First-principles data

When N on Sn's site in Ga4SnSb2Se (I-42m) is calculated with r2SCAN+rVV10 with HSE06 band edges, the number of singly occupied orbitals in the +1 charge state is 0.00 and the number of singly occupied orbitals in the 0 charge state is 1.